DFT results

crystal; symmetry; method; bare conduction-electron plasma energy E_p [eV]; smallest principal Drude plasma energy ħω_p [eV]; lowest plasmon energy [eV]; solar absorptance of an opaque sample [%]; daylight transmission at 10 nm thickness [%]; hyperbolic spectral bandwidth Δ(ħω) [eV]
lanthanum copper silicide (La2CuSi); Amm2, No. 38; r²SCAN; 2.35; 2.17; 12.49; 46; 25; 0.00